Task: estimate the r2SCAN meta-GGA result for Sr4SnO6 (R-3c).
Answer: volume 15.6 Å³/atom

Task: estimate the HISS result for Cr6SnSi (Pm-3).
Answer: volume 12.3 Å³/atom